triclinic Ba<sub>18</sub>Y<sub>11</sub>IrMo<sub>6</sub>O<sub>54</sub> (space group P-1) by r2SCAN => net magnetization 0.0 μ_B/atom
orthorhombic Ti<sub>3</sub>O<sub>3</sub>N<sub>2</sub> (space group Amm2) by HSE06 => formation enthalpy -2.5 eV atom⁻¹
orthorhombic MnCo<sub>2</sub>Si<sub>3</sub> (space group Cmmm) by r2SCAN => maximum on-site magnetic moment 0.74 μB, net magnetization 0.22 T, magnitude of the spin polarization at the Fermi level 66 %, energy of the lowest non-ferromagnetic order relative to the ferromagnetic state 7 meV per magnetic atom
hexagonal Ni<sub>6</sub>Ge<sub>2</sub>B(10-10) slab (space group P-62m), no spin by r2SCAN => specific surface energy 1.8 J m⁻²
rhombohedral Nb<sub>3</sub>PbC<sub>2</sub>S<sub>2</sub>(0001) slab (space group R-3m) by r2SCAN => work function φ 3.5 eV
rhombohedral La<sub>2</sub>O<sub>3</sub> (lanthana) (space group R-3c), (0001)-oriented surface by r2SCAN => specific surface energy 1.0 J m⁻²
tetragonal CsRh<sub>10</sub>Al<sub>8</sub>Te<sub>2</sub> (space group P4/mmm) by r2SCAN => bulk modulus B 89 GPa
27H-silicon carbide (space group P3m1) by DD-r²SCANH => DD-r2SCANH minimum direct gap minus fundamental gap 1.73 eV
monoclinic YSb<sub>3</sub>Te<sub>6</sub>(1 0 -1) slab (space group P2<sub>1</sub>/m) by r²SCAN+rVV10 => valence band maximum below the vacuum level 4.3 eV
orthorhombic Pt<sub>2</sub>GaGe(1 0 1) slab (space group Pmn2<sub>1</sub>), slab: large by the study of adsorption in BEEF-vdW (on RPBE's structures) => BEEF-vdW error estimate for E<sub>ads</sub>(O) 0.39 eV, standard deviation σ<sub>BEEF</sub> of the binding energy of adsorbed CO 0.14 eV, σ<sub>BEEF</sub>-vdW(ΔE<sub>ads</sub>(O) − ΔE<sub>ads</sub>(CO)) 0.48 eV
CsNaF2 (space group Pnma) by r²SCAN+rVV10 => shear elastic modulus 15 GPa, Young's modulus (Y) 41 GPa
cubic Ni<sub>7</sub>Al(3 3 1) slab (space group Fm-3m) by r2SCAN => specific surface energy 2.4 J m⁻²
orthorhombic LiAgAu<sub>2</sub>Ti<sub>2</sub>O<sub>6</sub> (space group Cmcm) by r2SCAN (remark: no self-trapped carrier was found) => electron self-trapping energy 0.00 eV
rhombohedral Mg<sub>2</sub>Sn<sub>7</sub>As<sub>2</sub>Te<sub>8</sub>(0001) slab (space group R-3m) by r2SCAN => specific surface energy 0.1 J m⁻²
tetragonal K<sub>2</sub>La<sub>4</sub>O<sub>4</sub>Te<sub>3</sub> (space group I4/mmm) by r2SCAN => bulk modulus B 46 GPa
orthorhombic La<sub>2</sub>Ni<sub>2</sub>Si(0 1 0) slab (space group Cmcm), no spin by PBEsol => specific surface energy 0.5 J m⁻²
cubic Rb<sub>3</sub>NbTeS<sub>3</sub> (space group F-43m) by HSE06 => calculated band-gap energy 2.4 eV
chalcopyrite BeCN<sub>2</sub> by r2SCAN => net magnetization 0.0 μ_B/atom
rhombohedral V<sub>2</sub>In<sub>2</sub>N (space group R-3m), neutral Vac<sub>In</sub> by r2SCAN => change in total supercell magnetisation on introducing a vacancy 0.85 μB
rhombohedral Ca<sub>2</sub>Mg<sub>7</sub>NiTe<sub>9</sub> (space group R3m) by r²SCAN+rVV10 => volume per atom 26 Å^3/atom
rhombohedral Sc<sub>2</sub>CSe(10-14) slab (space group R-3m) by r2SCAN (remark: on (10−14), N next to Sc, H to C and Sc) => dissociation barrier of adsorbed NH<sub>3</sub> (r2SCAN) 0.66 eV, r²SCAN transition state energy for dissociative chemisorption of NH<sub>3</sub> -0.32 eV
DyLuCu2O4 (space group P-3m1) by r²SCAN, over all directions => m<sub>e</sub>* 0.73 m₀
CuMg8Zn6AlSe16 (space group I-42m) by r2SCAN => shear elastic modulus 22 GPa, Young's modulus (Y) 58 GPa
orthorhombic Ac<sub>3</sub>Sc<sub>2</sub>AsS<sub>6</sub> (space group Cmc2<sub>1</sub>) by r²SCAN+rVV10 => formation enthalpy -2.3 eV atom⁻¹